We ran r²SCAN+rVV10 on the neutral arsenic vacancy (V_As) (site 1 of 4) in In2GaAs2Sb in Pmm2, #25 (supercell size: 24 atoms, reference: pure elements) and found that its energy of formation is 2.7 eV.
When the neutral tantalum vacancy (V_Ta) in Ti6TaSiC4 in P-6m2, #187 (supercell size: 48 atoms, reference: pure elements) is calculated with HSE06 (remark: doubtful: it includes the strain energy of another functional's geometry), the energy of formation is 2.6 eV.
We ran optPBE-vdW on a neutral antimony antisite on the indium site (Sb_In) (site 1 of 3) in ordered InAs0.4Sb0.6 in C2/m, #12 (supercell size: 30 atoms, reference: pure elements) (remark: doubtful: it includes the strain energy of another functional's geometry) and found that its energy of formation is 0.2 eV.
When a neutral zirconium antisite on the platinum site (Zr_Pt) (next to 3 Se and 3 Te) in ZrPtSe2Te2 in P3m1, #156 (supercell size: 36 atoms, reference: pure elements) is calculated with rVV10, the energy of formation is -1.2 eV.
We ran HSE06 on the neutral francium vacancy (V_Fr) in FrNiBr3 in P6_3/mmc, #194 (supercell size: 30 atoms, reference: pure elements) (remark: doubtful: it includes the strain energy of another functional's geometry) and found that its energy of formation is 5.1 eV.
We ran PBEsol on the neutral oxygen vacancy (V_O) (site 1 of 3) in Fe2P2O7 in C2/m, #12 (supercell size: 33 atoms, reference: pure elements) and found that its energy of formation is 4.0 eV.
We ran r²SCAN+rVV10+SOC on a neutral Nb-on-Au antisite in Nb4AuZnC2 in P-6m2 (32-atom cell, from the pure elements) (remark: doubtful: it includes the strain energy of another functional's geometry) and found that its energy of formation is 0.6 eV.
When the neutral copper vacancy (V_Cu) in a sheet of CuAsO2 (supercell size: 32 atoms, reference: pure elements) is calculated with HSE06 (remark: doubtful: it includes the strain energy of another functional's geometry), the energy of formation is 1.1 eV.
When a neutral Y-on-Al antisite in Y3Zn9Al2 in C2/m (28-atom cell, from the pure elements) is calculated with HSE06 (remark: doubtful: it includes the strain energy of another functional's geometry), the energy of formation is 1.5 eV.
When the neutral cadmium vacancy (V_Cd) (site 3 of 6) in CdS in P1, #1 (supercell of 36 atoms, under cadmium-rich conditions) is calculated with TM (remark: doubtful: it includes the strain energy of another functional's geometry), the energy of formation is 3.9 eV.
When the neutral iodine vacancy (V_I) (next to 2 Ag) in BaAgI3 in C2/m, #12 (supercell size: 30 atoms, reference: pure elements) is calculated with r2SCAN (remark: doubtful: it includes the strain energy of another functional's geometry), the energy of formation is 3.4 eV.
When a neutral Te-on-Se antisite (site 2 of 5) in Cd3Zn3Se5Te in Cm (36-atom cell, from the pure elements) is calculated with N12 (remark: doubtful: it includes the strain energy of another functional's geometry), the energy of formation is 0.6 eV.
We ran PET-OMat-S (machine-learned potential) on the neutral platinum vacancy (V_Pt) in SrPtH4 in Immm, #71 (supercell size: 36 atoms, reference: pure elements) and found that its energy of formation is 2.1 eV.
When a neutral H interstitial in RbMgIrCl6 in P312 (27-atom cell, from the pure elements) is calculated with r2SCAN, the energy of formation is 1.2 eV.
When a neutral strontium antisite on the calcium site (Sr_Ca) in SrCaNI in R3m, #160 (supercell size: 28 atoms, reference: pure elements) is calculated with SOGGA (remark: doubtful: it includes the strain energy of another functional's geometry), the energy of formation is 0.1 eV.
When a neutral Pt vacancy (next to 5 S and 1 Se) in Pt2S3Se in Pm (24-atom cell, from the pure elements) is calculated with r²SCAN+D3(BJ) (remark: doubtful: the cell, or its vacuum, may be too small for this result), the energy of formation is 4.0 eV.
We ran r²SCAN+D3(BJ) on a neutral H interstitial in Ba2Sr7 in P-31m (27-atom cell, Ba-rich) (remark: doubtful: the cells may be in different spin or electronic states, so their differences needn't come from the stated change) and found that its energy of formation is -2.3 eV.
When a neutral O vacancy (site 5 of 8) in CdZn7O8 in P3m1 (64-atom cell, from the pure elements) is calculated with r²SCAN+D4, the energy of formation is 4.3 eV.
When the neutral niobium vacancy (V_Nb) (next to 1 Ge, 7 Mo and 6 Nb) in Nb6Mo5Ge in C2/m, #12 (supercell size: 24 atoms, reference: pure elements) is calculated with PET-OMat-S (machine-learned potential), the energy of formation is 3.9 eV.
When a neutral Cs vacancy in Cs2MoCl4I2 in I4/mmm (36-atom cell, from the pure elements) is calculated with r²SCAN+rVV10 (remark: doubtful: it includes the strain energy of another functional's geometry), the energy of formation is 4.8 eV.
We ran PBEsol on a neutral niobium antisite on the molybdenum site (Nb_Mo) (next to 6 As) in NbMo3As6 in Cm, #8 (supercell size: 30 atoms, reference: pure elements) and found that its energy of formation is -0.3 eV.
We ran optB86b-vdW on neutral interstitial thallium (Tl_i) in CsNaTlBi in R3m, #160 (supercell size: 32 atoms, reference: pure elements) (remark: doubtful: it includes the strain energy of another functional's geometry) and found that its energy of formation is 0.7 eV.
We ran SevenNet-0+D3(BJ) (machine-learned potential) on the neutral strontium vacancy (V_Sr) in SrInP in P3m1, #156 (supercell size: 27 atoms, reference: pure elements) and found that its energy of formation is 2.4 eV.
We ran r²SCAN+rVV10 on the neutral phosphorus vacancy (V_P) in TaPO5 in P4/nmm, #129 (supercell size: 28 atoms, reference: pure elements) and found that its energy of formation is 16.6 eV.